First-principles data

formula, symmetry, case, theory, principal component of A(¹⁷O) with the smallest absolute value [MHz], principal component of A(¹⁷O) with the second-largest magnitude [MHz], oxygen-17 hyperfine interaction tensor eigenvalue farthest from zero [MHz], core-polarization contribution to the ¹⁷O isotropic hyperfine coupling constant [MHz]
alpha-Al2O3, R-3c, "Ta on Al's site, charge 0, spin 1, about C3 symmetry, nucleus: O with 4 Al at 1.86 to 2.00 Å, 3.22 Å from the atom with the most spin, mean of 3 alike", HSE, -0.61, -0.77, -2.32, 0.23